| Crystal | Symmetry | System | Theory | Result |
|---|---|---|---|---|
| Ca2Sc2Sb2P | I4/mmm | (100) surface, 7.2 Å film | SG4 | near-Fermi-level density of states (DOS, window half-width ≈ 0.2 eV) 0.728 states/eV per atom |
| Cs3CdH5 | I4/mcm | K substituting for Cs (8-fold site), 1 in 24 | LC-ωPBE | calculated maximum gap around the Fermi energy 8.692 eV; calculated ε(lowest unoccupied) − ε(highest occupied) 8.692 eV |
| MgZrGa$_{6}$ | P4/mmm | Cd$_{Ga}$ (site 2 of 2), substituted fraction x = 1/24 | r²SCAN | substitution energy 0.4 eV |
| Ti$_{2}$Sn$_{3}$SSe$_{9}$ | P1 | - | optB88-vdW | near-Fermi-level density of states (DOS, window half-width ≈ 0.4 eV) 0.404 states/eV per atom |